First-principles data

OH-terminated amorphous SiO$_{2}$ (4.1 OH nm⁻²), Si atom (in a molecule with no bond to the surface; bonded to 3 Cl and Si; one of 2 alike) of intact adsorbed Si2Cl6, adsorbate coverage of 0.69 per nm²; HSE06 ΔSCF on r2SCAN+rVV10 geometries (remark: not checked against measurements; one small patch, and a learned potential made the glass; the surface is metastable, as it has a lower form); Si 2p3/2 XPS chemical shift referenced to the Si atom bonded to Si and 3 Cl in the free Si$_{2}$Cl$_{6}$ molecule -0.56 eV
pristine monoclinic ZrO$_{2}$($\bar{1}$11), Si atom (bonded to N and 3 C; one of 2 alike) of intact adsorbed SiMe3(NHSiMe3), adsorbate coverage of 0.75 per nm²; r2SCAN ΔSCF on r2SCAN+rVV10 geometries (remark: not checked against measurements; at best metastable, as a reacted form is lower); core-level Si 2p3/2 binding-energy shift (relative to Si bonded to N and 3 C in gaseous SiMe3(NHSiMe3)) 0.12 eV; initial-state part of the Si 2p3/2 shift (relative to Si bonded to N and 3 C in gaseous SiMe3(NHSiMe3)) 1.15 eV; final-state (screening) part of the Si 2p3/2 shift (relative to Si bonded to N and 3 C in gaseous SiMe3(NHSiMe3)) -1.03 eV
Ru(0001), with a quarter layer of O in hcp hollows (2×2), Si atom (in C6H14NSi; bonded to N, and to O and 2 Ru of the surface) of reacted SiH3(NiPr2) (split into C6H14NSi (on O and Ru) and 3 × H (on Ru)), coverage 0.99 per nm²; RPBE ΔSCF on r2SCAN+rVV10 geometries (remark: not checked against measurements; other products may be lower); Si 2p3/2 core-level shift with respect to gaseous SiH$_{3}$(NiPr$_{2}$) (its Si bound to 3 H and N) after addition of the adsorbate-free surface work function -1.33 eV
pristine NiSi(010) in the Pnma setting with b as the smallest lattice parameter, Si atom (bonded to 2 H and N, and to 2 Ni and Si of the surface) of intact adsorbed SiH3(NiPr2), adsorbate coverage of 0.89 per nm²; r2SCAN ΔSCF on r2SCAN+rVV10 geometries (remark: not checked against measurements; the thin slab distorts; the surface is metastable, as it has a lower form); Si 2p3/2 core-level shift with respect to gaseous SiH$_{3}$(NiPr$_{2}$) (its Si bound to 3 H and N) after addition of the adsorbate-free surface work function -0.79 eV; initial-state part of the Si 2p3/2 shift (relative to Si bonded to 3 H and N in gaseous SiH3(NiPr2), after adding the adsorbate-free surface's work function) 2.11 eV; final-state (screening) part of the Si 2p3/2 shift (relative to Si bonded to 3 H and N in gaseous SiH3(NiPr2), after adding the adsorbate-free surface's work function) -2.90 eV
Mo(110), with half a layer of O in threefold hollows (2×1), Si atom (in Cl3Si; bonded to 3 Cl, and to O of the surface) of reacted SiCl4 (split into Cl3Si (on O) and Cl (on Mo)), coverage 0.89 per nm²; PBEsol ΔSCF on r2SCAN+rVV10 geometries (remark: not checked against measurements; other products may be lower); Si 2p3/2 binding energy shift relative to Si bonded to 4 Cl in gas-phase SiCl$_{4}$, with the work function of the adsorbate-free surface added -1.68 eV
β-Si$_{3}$N$_{4}$ (0001) facet functionalized with NH$_{2}$ at 6.0/nm² and NH at 6.0/nm², Si atom (in Cl2Si; bonded to 2 Cl, and to N of the surface) of the adsorbed product of the step N-SiCl3* + H → N-SiCl2* + HCl (earlier: SiCl4 binds at N-H and loses Cl as HCl), adsorbate coverage of 0.67 per nm²; PBEsol ΔSCF on r2SCAN+rVV10 geometries (remark: not checked against measurements; the product may have lower forms; less sure, as electrons probably drifted into a level that the hole pulls down); Si 2p3/2 CLS relative to Si coordinated to 4 Cl in an isolated SiCl$_{4}$ molecule -3.89 eV
Ir(111)-(2×2) with 0.25 ML of O in fcc sites, Si atom (in CH3Cl2Si; bonded to C and 2 Cl, and to O of the surface) of reacted SiMeCl3 (split into CH3Cl2Si (on Ir and O) and Cl (on Ir)), adsorbate coverage of 0.98 per nm²; r2SCAN ΔSCF on r2SCAN+rVV10 geometries (remark: not checked against measurements; other products may be lower); core-level Si 2p3/2 binding-energy shift (relative to Si bonded to C and 3 Cl in gaseous SiMeCl3, after adding the adsorbate-free surface's work function) -2.05 eV; initial-state part of the Si 2p3/2 shift (relative to Si bonded to C and 3 Cl in gaseous SiMeCl3, after adding the adsorbate-free surface's work function) -0.16 eV; final-state (screening) part of the Si 2p3/2 shift (relative to Si bonded to C and 3 Cl in gaseous SiMeCl3, after adding the adsorbate-free surface's work function) -1.89 eV
chlorine-passivated Si(100)-2×1 surface with a single Cl on every dimer atom, Si atom (in SiH3; bonded to 3 H, and to Cl of the surface) of reacted Si2H6 (split into ClH3Si (with Cl from the slab, with no bond to the surface) and SiH3 (on Si)), adsorbate coverage of 0.85 per nm²; r2SCAN ΔSCF on r2SCAN+rVV10 geometries (remark: not checked against measurements; other products may be lower); Si 2p3/2 XPS chemical shift referenced to the Si atom bonded to Si and 3 H in the free Si$_{2}$H$_{6}$ molecule 0.21 eV; Si 2p3/2 BE shift due to initial-state effects (ref. Si bound to 3 H and Si in Si$_{2}$H$_{6}$ vapour) 1.18 eV; final-state contribution to the Si 2p3/2 core-level shift relative to Si bonded to 3 H and Si in gas-phase Si$_{2}$H$_{6}$ -0.97 eV
hydrogen-passivated Si$_{0.5}$Ge$_{0.5}$(100)-2×1 surface (one H on each dimer atom), Si atom (in F2Si; bonded to 2 F, and to Si and Ge of the surface) of reacted SiF2 (inserted into a surface Ge-Si bond), adsorbate coverage of 0.82 per nm²; HSE06 ΔSCF on r2SCAN+rVV10 geometries (remark: not checked against measurements; one random arrangement of the alloy; other products may be lower); Si 2p3/2 CLS relative to Si coordinated to 2 F in an isolated SiF$_{2}$ molecule -4.01 eV
bare W(110), Si atom (in SiH2; bonded to 2 H, and to 3 W of the surface) of the adsorbed product of the step SiH4 → SiH3* + H*, coverage 0.88 per nm²; r2SCAN ΔSCF on r2SCAN+rVV10 geometries (remark: not checked against measurements; the product may have lower forms); Si 2p3/2 binding energy shift relative to Si bonded to 4 H in gas-phase SiH$_{4}$, with the work function of the adsorbate-free surface added -2.52 eV; initial-state component of the Si 2p3/2 XPS chemical shift with respect to Si coordinated by 4 H in gaseous SiH$_{4}$, after addition of the adsorbate-free substrate's work function 1.22 eV; final-state (FS) term of the Si 2p3/2 CLS (ref. Si bound to 4 H in SiH$_{4}$ gas, adsorbate-free surface WF added) -3.74 eV
bare, unpassivated (110) NiAl, Si atom (bonded to 2 H, and to 2 Ni of the surface) of intact adsorbed SiH2I2, adsorbate coverage of 1.08 per nm²; PBEsol ΔSCF on r2SCAN+rVV10 geometries (remark: not checked against measurements; partly dissociated, with a bond stretched by over 18%); Si 2p3/2 core-level shift relative to Si bonded to 2 H and 2 I in gas-phase SiH$_{2}$I$_{2}$ after adding the work function of the adsorbate-free surface -2.93 eV
α-Al$_{2}$O$_{3}$(0001) after fluorination, with 15.3 F atoms/nm² in bridge sites, Si atom (in SiH2; bonded to 2 H, and to F and Al of the surface) of reacted SiH2 (turned into FH2Si (with F from the slab, on Al)), adsorbate coverage of 0.73 per nm²; PBEsol ΔSCF on r2SCAN+rVV10 geometries (remark: not checked against measurements; other products may be lower); Si 2p3/2 CLS relative to Si coordinated to 2 H in an isolated SiH$_{2}$ molecule -1.89 eV
bare, unpassivated (110) RuAl, Si atom (bonded to C and 3 Cl) of intact adsorbed SiMeCl3, adsorbate coverage of 1.00 per nm²; r2SCAN ΔSCF on r2SCAN+rVV10 geometries (remark: not checked against measurements; at best metastable, as a reacted form is lower); core-level Si 2p3/2 binding-energy shift (relative to Si bonded to C and 3 Cl in gaseous SiMeCl3, after adding the adsorbate-free surface's work function) -1.43 eV; initial-state part of the Si 2p3/2 shift (relative to Si bonded to C and 3 Cl in gaseous SiMeCl3, after adding the adsorbate-free surface's work function) 0.98 eV; final-state (screening) part of the Si 2p3/2 shift (relative to Si bonded to C and 3 Cl in gaseous SiMeCl3, after adding the adsorbate-free surface's work function) -2.41 eV
bare, unpassivated (100) TiN, Si atom (in C4H12NSi; bonded to N and 2 C, and to Ti of the surface) of the adsorbed product of the step SiMe2(NMe2)2 → SiMe2(NMe2)* + NMe2*, adsorbate coverage of 0.86 per nm²; PBEsol ΔSCF on r2SCAN+rVV10 geometries (remark: not checked against measurements; the product may have lower forms; the hole is probably overscreened in this small cell); core-level Si 2p3/2 binding-energy shift (relative to Si bonded to 2 N and 2 C in gaseous SiMe2(NMe2)2, after adding the adsorbate-free surface's work function) -2.94 eV
bare, unpassivated (10$\bar{1}$0) AlN, Si atom (bonded to 3 C and N) of intact adsorbed SiMe3(NMe2), adsorbate coverage of 1.08 per nm²; r2SCAN ΔSCF on r2SCAN+rVV10 geometries (remark: not checked against measurements; at best metastable, as a reacted form is lower); Si 2p3/2 XPS chemical shift vs. Si bonded to N and 3 C in gas-phase DMATMS 0.29 eV; initial-state part of the Si 2p3/2 shift (relative to Si bonded to N and 3 C in gaseous SiMe3(NMe2)) 1.41 eV; final-state (screening) part of the Si 2p3/2 shift (relative to Si bonded to N and 3 C in gaseous SiMe3(NMe2)) -1.12 eV
bare (111)-oriented rhodium surface, Si atom (in ClSi; bonded to Cl, and to 3 Rh of the surface) of reacted SiCl2 (split into ClSi (on Rh) and Cl (on Rh)), adsorbate coverage of 1.01 per nm²; PBEsol ΔSCF on r2SCAN+rVV10 geometries (remark: not checked against measurements; other products may be lower); Si 2p3/2 binding energy shift relative to Si bonded to 2 Cl in gas-phase SiCl$_{2}$, with the work function of the adsorbate-free surface added -4.20 eV